According to PBEsol on HSE06 geometries, the N_Si-Au_Si complex in Si (charge state 0, S = 1, approximately C_3v symmetry) (remark: the ground state is unsure) has a total spin population on the Au atoms of 0.33 electrons, a total spin population on the N atoms of 0.02 electrons and a total spin population on the Si atoms of 1.65 electrons.
According to r2SCAN+rVV10, the reaction MoCl5 → MoCl4* + Cl* at a full inhibitor layer of (dimethylamino)trimethylsilane (bound by SiMe3(NMe2) + H* → SiC3H9* + C2H7N; 2.5 per nm²), less one molecule per cell, on amorphous RuO2 film on Ru(0001) bearing 3.8 OH/nm² (model of the native oxide on Ru) (1.57 nm² periodic slab model) (remark: one patch of a glass that a learned potential made) has a reacting Mo-Cl distance at the transition state of 3.27 Å and a reacting Cl-Ru distance at the transition state of 2.28 Å.
At the HSE06+rVV10 on r2SCAN+rVV10 geometries level, Cr adatom on free-standing O-doped 1H-WS2 monolayer (one upper-face S replaced by O) (as adsorbed, incident from above, supercell with 81 atoms in the sheet) shows a HOMO energy relative to the vacuum level on the atom's side of -4.13 eV and a lowest unoccupied eigenvalue aligned to the electrostatic vacuum potential on the atom's side of -3.82 eV.
According to scalar-relativistic MP2, the Ne–Kr pair (neutral atoms, isolated) (head-on impact, CM-frame energies, lowest electronic state obtained) (remark: the same calculation in r2SCAN missed its lab check on noble gases' repulsion below 80 eV) has a turning-point distance for a collision energy of 1000 eV of 0.4517 Å and a turning-point distance for a collision energy of 3000 eV of 0.2956 Å.
At the unimolecular rate theory on CCSD(T)//PBE0-D3(BJ) level, gaseous AlCp (10 Pa in 100 Pa of N2) (remark: the same calculation in ωB97M-V missed its lab check on main-group rates) shows an upper bound on the total one-step unimolecular decomposition rate constant, as log10(k/s⁻¹), at 100 °C of -36.0, an upper bound on the total one-step unimolecular decomposition rate constant, as log10(k/s⁻¹), at 200 °C of -24.6, an upper bound on the total one-step unimolecular decomposition rate constant, as log10(k/s⁻¹), at 300 °C of -17.2, an upper bound on the total one-step unimolecular decomposition rate constant, as log10(k/s⁻¹), at 400 °C of -12.0 and a temperature at which the maximum estimate of the total one-step unimolecular dissociation rate reaches 0.01 s⁻¹ of 740 °C.
At the r2SCAN+rVV10 level, amorphous-phase Al2SiO5 (remark: a learned potential made the glass) shows a calculated E_LUMO − E_HOMO, including tail states of 4.55 eV.
According to ωB97M-V/C-PCM//B3LYP-D4, aqueous-phase Si–N bond cleavage by H2O, aided by F⁻, in the SiN_x model cluster SiF3-N(SiH3)2 (associative pathway, 3 additional explicit waters, etchant concentration 1 mol/L) (remark: this method missed its lab check) has a ΔG of the reactant complex vs. separated reactants (25 °C) of 38.0 kJ mol⁻¹, a ΔG of the first intermediate (adduct) vs. separated reactants at 25 °C of -35.0 kJ mol⁻¹, a free energy of the second transition state (formation of the Si–O bond) relative to the isolated reactants at 25 °C of -16.7 kJ mol⁻¹, a G_rel of intermediate 2 (adduct, 25 °C, reference: reactants at infinite separation) of -23.7 kJ mol⁻¹, an Int3 adduct free energy vs. free reactants (25 °C) of 22.9 kJ mol⁻¹ and a ΔG‡ of TS4 measured from the separated reactants at 25 °C (Si–F scission and H transfer) of 27.5 kJ mol⁻¹.
At the r2SCAN+rVV10 level, an O atom (in C4H10AlO; bonded to C and Al, and to Mo of the surface) of reacted AlMe2(OiPr) (split into C4H10AlO (on Mo and O) and CH3 (on Mo)) on Mo(110)-(2×1)-O (θ = 1/2, 3-fold hollow sites) (surface concentration Γ = 0.89 nm⁻²) (remark: other products may be lower) shows a length of the O–C bond of 1.46 Å, a length of the O–Al bond of 1.79 Å, a length of the O-Mo bond to the substrate of 2.27 Å and a height above the topmost non-hydrogen atom of the adsorbate-free surface of 1.1 Å.
According to LDA, an antiparallel bilayer of PtSe2 in AbC AcB stacking (at -2% biaxial strain, sites lettered from the bottom, anions in capitals) (remark: not checked against measurements) has a perpendicular distance between facing atomic planes of neighbouring layers of 2.715 Å, a dipole potential step (upper vacuum relative to lower vacuum) of 108.8 mV, an interlayer C-mode frequency (rigid-layer approximation) of 20.1 cm^-1, an interlayer breathing mode of rigid layers of 29.2 cm^-1 and a V_top − V_bottom (mean electrostatic potential at each layer's atoms) of 93.7 mV.
At the CCSD(T)//ωB97X-D3(BJ) level, the reaction CF3COF(g) → CF3(g) + FCO(g) (parent molecule: trifluoroacetyl fluoride) (remark: not checked against measurements) shows a bond strength (BDE, 0 K) of 3.86 eV.
At the HSE06 ΔSCF on r2SCAN+rVV10 geometries level, a C atom (bonded to 3 H and C; one of 2 alike) of intact adsorbed Ru(EtCp)2 on pristine (-111) facet of m-ZrO2 (surface concentration Γ = 0.75 nm⁻²) (remark: not checked against measurements) shows a core-level C 1s binding-energy shift (relative to C bonded to 3 H and C in gaseous Ru(EtCp)2) of -0.22 eV.
According to optB88-vdW//PBE0-D3(BJ), the gas-phase reaction Al(acac)Cl2 → Al(CH3C(O)CHC(CH2)O)Cl2 + H (acac: acetylacetonate) (remark: not checked against measurements) has a ΔrH(298 K) of 376.3 kJ mol⁻¹.
At the ωB97M-V/C-PCM//B3LYP-D4 level, the aqueous cleavage of the Mo-O bond of MoO2(OH)-OMoO2OH (a cluster model of MoO3) by NH3 (3 further explicit waters, etchant at 1 mol/L, a path on which the metal first binds the new group) (remark: this method missed its lab check; includes the metal's uptake of water; the metal may hold too few waters; forms with a further bridge, which can be much lower, were left out) shows a ΔG of the reactant complex vs. separated reactants (25 °C) of -48.6 kJ mol⁻¹, a ΔG‡(TS1) vs. separated reactants (Mo–N formation + H transfer, 25 °C) of 14.5 kJ mol⁻¹, a Gibbs free energy of the intermediate (bond intact, new non-water ligand on the metal) relative to the separated reactants at 25 °C of -23.2 kJ mol⁻¹ and a relative free energy of the product complex (PC) at 25 °C, with the sum of the isolated reactants set to zero of 2.9 kJ mol⁻¹.
At the r2SCAN + a Boltzmann size-effect model level, L12 CuAu3 (J ∥ [001] on (110), single crystal, Fuchs-Sondheimer-type diffuse surfaces with p = 0) (remark: not checked against measurements; its bulk resistivity comes from a calculation that missed its lab check) shows a thin-film resistivity at 295 K and 5 nm thickness of 14.6 μΩ cm, a thin-film resistivity at 295 K and 10 nm thickness of 10.1 μΩ cm and a thin-film resistivity at 295 K and 20 nm thickness of 7.53 μΩ cm.
According to scalar-relativistic CCSD(T), the Al–Cd pair (neutral atoms, isolated) (lowest-energy state found, with respect to the isolated atoms) (remark: not checked against measurements) has an energy relative to the separated atoms at R = 0.2 Å of 11147.0 eV, an energy relative to the separated atoms at R = 0.25 Å of 6850.2 eV, an energy relative to the separated atoms at R = 0.3 Å of 4531.3 eV, an energy relative to the separated atoms at R = 0.35 Å of 3162.4 eV, an energy relative to the separated atoms at R = 0.4 Å of 2244.4 eV and an energy relative to the separated atoms at R = 0.45 Å of 1610.5 eV.
According to RPBE on rescaled rev-vdW-DF2 geometries, a substitutional Pt atom in the top layer of Ru(0001) (remark: the same calculation in rev-vdW-DF2 missed its lab check on pure metals) has a Pt-for-Ru substitution energy vs. solid platinum and ruthenium of -0.66 eV and an E_segr from a like site at 4.2 Å depth to this site (negative if exothermic) of -0.60 eV.
According to ωB97M-V//ωB97X-D3(BJ), gaseous InEt (name: ethylindium) (remark: not checked against measurements) has an ionisation energy (vertical) of 7.24 eV, an IP_ad of 6.96 eV and an EA (vertical) of 0.10 eV.
At the PBE0-D3(BJ)/SMD//B3LYP-D4 level, HF-assisted hydrolysis of the Si–O bond in the SiO2 cluster model SiF3-OSiH3 in aqueous solution (associative pathway, 3 additional explicit waters, etchant concentration 1 mol/L) (remark: this method missed its lab check) shows an activation free energy at 25 °C (largest rise from the reactants or any earlier minimum, on or off the pathway) of 49.2 kJ mol⁻¹ and a log10 of the reaction rate per bond in 1/s from the Eyring equation at 25 °C with 1 M etchant of 4.2.
At the CCSD(T)//ωB97X-D3(BJ) level, gaseous TaCl(NMe2) (name: chloro(dimethylamido)tantalum) (remark: not checked against measurements; a ground state's spin is unsure) shows an ionisation energy (vertical) of 6.82 eV, an IP_ad of 6.69 eV, an EA (vertical) of 0.62 eV, an adiabatic electron affinity (EA_a) of 0.77 eV and an anion VDE of 1.17 eV.
According to r2SCAN, tetragonal (P42/nmc) ZrO2 with Si on 6.25% of the cation sites and Ce on 6.25% of the cation sites (stress-free, one quasi-random Zr28Si2Ce2O64 cell) (remark: not checked against measurements; the tetragonal cell is distorted, and is tetragonal only on average) has a calculated bandgap (counting any defect levels) of 2.38 eV.
According to detailed balance with unit sticking on rev-vdW-DF2, Si2Cl6 adsorbed on Si-terminated NbSi2(10-12) (remark: this method missed its lab check on binding energies) has a base-10 logarithm of the desorption rate constant in s⁻¹ at 200 °C of 12.1, a base-10 logarithm of the desorption rate constant in s⁻¹ at 300 °C of 12.9 and a base-10 logarithm of the desorption rate constant in s⁻¹ at 400 °C of 13.4.
According to optB88-vdW on rev-vdW-DF2 geometries, an ordered monolayer of the phosphonic acid C11H25O4P (R-PO(OH)2 → RPO3H* + H*, R = 11-hydroxyundecyl, H* on a surface anion) on (001) face of bare monoclinic HfO2 (3.79 molecules/nm², 1 per cell) (remark: this kind of calculation missed its lab check; such changes were mostly too negative; includes a rearrangement of the surface) has a Φ_coated − Φ_uncoated (step in E_vac at zero band bending) of -1.52 eV.
According to r2SCAN+rVV10 with HSE06 band edges, C_N in h-BN (P6_3/mmc, no. 194) (using elemental reference phases for the atomic chemical potentials) (remark: not checked against measurements) has a defect formation energy at mid-gap of 4.22 eV and a preferred defect charge q with the electron chemical potential at mid-gap of -1 e.
At the r2SCAN+rVV10 level, the etch step CH3Cl(g) → CH3 (on 1 Ni) + Cl (on 1 Ni) (CH3Cl breaking its C-Cl bond) on bare NiO(100) (1.38 nm² cell) (remark: not checked against measurements; no Hubbard U) shows an adsorption energy of the reactant in the initial state, negative when bound of -0.61 eV and a ΔE_rxn (separated reactants → product) of -0.02 eV.